gaseous V(NtBu)I3, name: (tert-butylimido)triiodovanadium / binary-encounter-Bethe (BEB) theory on Hartree-Fock orbitals with an ωB97M-V threshold (remark: not checked against measurements; its ionization threshold is unsure) / total electron-impact ionization cross section at 10 eV 0.454 Å² / total electron-impact ionization cross section at 12 eV 2.34 Å² / total electron-impact ionization cross section at 15 eV 6.56 Å² / total electron-impact ionization cross section at 20 eV 13.5 Å² / total electron-impact ionization cross section at 30 eV 22.4 Å² / total electron-impact ionization cross section at 50 eV 28.7 Å²
gaseous C6H5Cl, name: chlorobenzene / binary-encounter-Bethe (BEB) theory on G0W0 levels//ωB97X-D3(BJ) (remark: not checked against measurements) / total electron-impact ionization cross section at 10 eV 0.181 Å² / total electron-impact ionization cross section at 12 eV 0.867 Å² / total electron-impact ionization cross section at 15 eV 2.70 Å² / total electron-impact ionization cross section at 20 eV 6.39 Å² / total electron-impact ionization cross section at 30 eV 11.8 Å² / total electron-impact ionization cross section at 50 eV 16.1 Å²
gaseous TeMeCl, name: chloro(methyl)tellurium / binary-encounter-Bethe (BEB) theory on G0W0 levels//ωB97X-D3(BJ) (remark: not checked against measurements) / total electron-impact ionization cross section at 10 eV 0.560 Å² / total electron-impact ionization cross section at 12 eV 1.30 Å² / total electron-impact ionization cross section at 15 eV 3.10 Å² / total electron-impact ionization cross section at 20 eV 6.08 Å² / total electron-impact ionization cross section at 30 eV 9.78 Å² / total electron-impact ionization cross section at 50 eV 12.2 Å²
gaseous SiClBr2, name: dibromochlorosilyl radical / binary-encounter-Bethe (BEB) theory on G0W0 levels//ωB97X-D3(BJ) (remark: not checked against measurements) / total electron-impact ionization cross section at 10 eV 0.100 Å² / total electron-impact ionization cross section at 12 eV 0.582 Å² / total electron-impact ionization cross section at 15 eV 2.85 Å² / total electron-impact ionization cross section at 20 eV 6.73 Å² / total electron-impact ionization cross section at 30 eV 11.4 Å² / total electron-impact ionization cross section at 50 eV 14.6 Å²
gaseous WO2S, name: dioxosulfidotungsten / binary-encounter-Bethe (BEB) theory on G0W0 levels//ωB97X-D3(BJ) (remark: not checked against measurements) / total electron-impact ionization cross section at 10 eV 0.0154 Å² / total electron-impact ionization cross section at 12 eV 0.554 Å² / total electron-impact ionization cross section at 15 eV 2.06 Å² / total electron-impact ionization cross section at 20 eV 4.77 Å² / total electron-impact ionization cross section at 30 eV 8.30 Å² / total electron-impact ionization cross section at 50 eV 11.1 Å²
gaseous AlCl(NHtBu), name: (tert-butylamido)chloroaluminium / binary-encounter-Bethe (BEB) theory on G0W0 levels//ωB97X-D3(BJ) (remark: not checked against measurements) / total electron-impact ionization cross section at 10 eV 0.368 Å² / total electron-impact ionization cross section at 12 eV 1.01 Å² / total electron-impact ionization cross section at 15 eV 3.36 Å² / total electron-impact ionization cross section at 20 eV 8.22 Å² / total electron-impact ionization cross section at 30 eV 14.9 Å² / total electron-impact ionization cross section at 50 eV 19.9 Å²
gaseous ZnCl, name: zinc monochloride / binary-encounter-Bethe (BEB) theory on G0W0 levels//ωB97X-D3(BJ) (remark: not checked against measurements) / total electron-impact ionization cross section at 10 eV 0.119 Å² / total electron-impact ionization cross section at 12 eV 0.493 Å² / total electron-impact ionization cross section at 15 eV 1.58 Å² / total electron-impact ionization cross section at 20 eV 3.13 Å² / total electron-impact ionization cross section at 30 eV 5.16 Å² / total electron-impact ionization cross section at 50 eV 6.68 Å²
gaseous SeH(NHtBu), name: (tert-butylamido)hydridoselenium / binary-encounter-Bethe (BEB) theory on G0W0 levels//ωB97X-D3(BJ) (remark: not checked against measurements) / total electron-impact ionization cross section at 10 eV 0.332 Å² / total electron-impact ionization cross section at 12 eV 1.11 Å² / total electron-impact ionization cross section at 15 eV 3.18 Å² / total electron-impact ionization cross section at 20 eV 7.52 Å² / total electron-impact ionization cross section at 30 eV 13.6 Å² / total electron-impact ionization cross section at 50 eV 18.3 Å²